First-principles data

- Zn2Ca2Sr, (100)-cut slab, about 9 Å thick (on the ordered crystal's own axes), with Ba for the outermost Ca: optB88-vdW workfunction 2.62 eV
- NiIr8(100) surface (I4/mmm, tetragonal), 8.1 Å film: r²SCAN workfunction 4.85 eV
- Ba2NiGe (R3m), (11-20) surface, 8.5 Å film: rev-vdW-DF2 workfunction 2.63 eV
- TaSi2C3(110) surface (Cmc2_1, orthorhombic), 14.7 Å film: r²SCAN+SOC workfunction 3.50 eV
- Al2CuPtRu2(100) surface (Cmmm, orthorhombic), 8.3 Å film: r²SCAN+D3(BJ)-ATM+SOC workfunction 4.86 eV
- HfPd5In4 (P4/mmm), (110) surface, 4.7 Å film: BEEF-vdW workfunction 4.44 eV
- Zr2HfN(11-20) surface (R-3m, rhombohedral), 4.8 Å film: r²SCAN workfunction 3.25 eV
- NbYSi(100) surface (I4/mmm, tetragonal), 7.9 Å film: HISS workfunction 3.57 eV
- Sc5Fe (C2/m), (110) surface, 12.2 Å film: MS-PBEl workfunction 2.71 eV
- C14 ReBe2(10-10) surface, 11.3 Å film: r²SCAN workfunction 4.58 eV
- AlB2-type Zn2Sc(11-20) surface, 8.6 Å film: GGA-PBEsol workfunction 4.30 eV
- SnRh6Mg5(010) surface (Cmmm, orthorhombic), 19.7 Å film: r²SCAN+D3(BJ) workfunction 4.34 eV
- Nb2TaHfC4(11-20) surface (R3m, rhombohedral), 4.8 Å film: r²SCAN workfunction 3.84 eV
- CuAg(110) surface (P4/mmm, tetragonal), 6.1 Å film: r²SCAN+D4 workfunction 4.48 eV
- CaMgYZn (F-43m), (110) surface, 5.2 Å film: r²SCAN workfunction 3.18 eV
- Ni2W(10-10) surface (P6/mmm, hexagonal), 3.5 Å film: WC workfunction 4.99 eV